First-principles data

At the DFT (PBE) level, Ag2Sc [I4/mmm] (ε_[110] = +0.5%, uniaxial) shows a DOS within ~0.2 eV of EF of 0.428 states/eV per atom, a strain energy of 0.256 meV/atom and a uniaxial stress (tension positive) of 0.741 GPa.